{"compound": "bare W(110)", "system": "reaction [C5H7O2]* + WF6 → F* + [C5H7O2]WF5* at a full inhibitor layer of acetylacetone (enol) (bound by Hacac → C5H7O2* + ½ H2; 2.7 per nm²), 1.48 nm² cell, gas at 10 Pa", "method": "transition-state theory on optB88-vdW//r²SCAN+rVV10", "remark": "not checked against measurements; the adsorbed precursor is ionized, so this holds only at about one per cell; the product can fall back, so it assumes a further step that takes 1 s; with estimated vibrations", "log10(r_net / s⁻¹) per site at 250 °C, competing reactions neglected": -11.7, "log10(r_net / s⁻¹) per site at 400 °C, competing reactions neglected": -12.0, "log10(r_net / s⁻¹) per site at 550 °C, competing reactions neglected": -12.1}
{"compound": "noncrystalline HfO2 having OH at an areal density of 6.7 per nm², plus the surface species produced by Ru(dmbd)(CO)3 → Ru(dmbd)(CO)2* + CO", "system": "reaction Ru(dmbd)(CO)2* + H2 → Ru(dmbd)(CO)2(H2) (which leaves the surface), 10 Pa gas pressure, 1.19 nm² cell", "method": "transition-state theory on HSE06-D3(BJ)//r²SCAN+rVV10", "remark": "not checked against measurements; one patch of a glass that a learned potential made; the precursor's own reaction is doubtful", "log10(r_net / s⁻¹) per site at 150 °C, competing reactions neglected": -3.1, "log10(r_net / s⁻¹) per site at 250 °C, competing reactions neglected": -1.7, "log10(r_net / s⁻¹) per site at 350 °C, competing reactions neglected": -0.7, "log10(r_net / s⁻¹) per site at 450 °C, competing reactions neglected": 0.0}
{"compound": "clean (111) facet of Cu", "system": "reaction Ru(EtCp)2 → C14H17Ru* + H* (by C-H scission; Ru(EtCp)2 = bis(ethylcyclopentadienyl)ruthenium) at a full inhibitor layer of butyl(dimethylamino)dimethylsilane (bound by SiMe2(nBu)(NMe2) → SiC8H20N* + ½ H2; 1.3 per nm²), 10 Pa gas pressure, 1.48 nm² cell", "method": "transition-state theory on rev-vdW-DF2//r²SCAN+rVV10", "remark": "not checked against measurements; an unconfirmed saddle; assumes that the H is carried off; with estimated vibrations", "log10(r_net / s⁻¹) per site at 150 °C, competing reactions neglected": -12.9, "log10(r_net / s⁻¹) per site at 250 °C, competing reactions neglected": -10.6, "log10(r_net / s⁻¹) per site at 350 °C, competing reactions neglected": -8.9}
{"compound": "clean (0001) facet of Ru", "system": "reaction [C6H5N]H* + Ru(acac)3 → [C6H5N]Ru(acac)2* + Hacac (Ru(acac)3 = tris(acetylacetonato)ruthenium) at a full inhibitor layer of aniline (bound by aniline → C6H6N* + ½ H2; 1.9 per nm²), 10 Pa gas pressure, 1.57 nm² cell", "method": "transition-state theory on r²SCAN+rVV10", "remark": "not checked against measurements; the top may be a constrained point on the way into the layer; with estimated vibrations", "log10(r_net / s⁻¹) per site at 150 °C, competing reactions neglected": -0.8, "log10(r_net / s⁻¹) per site at 250 °C, competing reactions neglected": -2.0, "log10(r_net / s⁻¹) per site at 350 °C, competing reactions neglected": -2.8}
{"compound": "bare TiN(100)", "system": "reaction PC4H10O3* → C4H8 + PH2O3* at a full inhibitor layer of butylphosphonic acid (bound by BuPO3H2 → PC4H10O3* + ½ H2; 5.6 per nm²), 1.78 nm² cell", "method": "transition-state theory on rev-vdW-DF2//r²SCAN+rVV10", "remark": "r2SCAN+rVV10 missed its lab check on layers' densities and losses; faster ways of decomposing weren't searched; other bonds change too; the products may lie far above their lowest places; the saddle may be that of another motion; with estimated vibrations", "log10(r_net / s⁻¹) per site at 150 °C, competing reactions neglected": -36.1, "log10(r_net / s⁻¹) per site at 250 °C, competing reactions neglected": -26.7, "log10(r_net / s⁻¹) per site at 350 °C, competing reactions neglected": -20.2, "log10(r_net / s⁻¹) per site at 450 °C, competing reactions neglected": -15.6}
{"compound": "a-SiO2 at 4.1 OH nm⁻² with surface-bound O-Co(C5H5)* from the CoCp2 + O-H* ligand-exchange step with cyclopentadiene elimination", "system": "reaction Co(C5H5)* + H2 → CoH(C5H5)* + H* (with that H on an atom that held the fragment), 10 Pa gas pressure, 1.45 nm² cell", "method": "transition-state theory on rev-vdW-DF2//r²SCAN+rVV10", "remark": "not checked against measurements; a spin crossing wasn't calculated; an unconfirmed saddle; one patch of a glass that a learned potential made; the precursor's own reaction is doubtful; the product can fall back, so it assumes a further step that takes 1 s; the slab has a lower form; with estimated vibrations", "log10(r_net / s⁻¹) per site at 150 °C, competing reactions neglected": -12.6, "log10(r_net / s⁻¹) per site at 250 °C, competing reactions neglected": -12.6, "log10(r_net / s⁻¹) per site at 350 °C, competing reactions neglected": -12.7, "log10(r_net / s⁻¹) per site at 450 °C, competing reactions neglected": -12.7}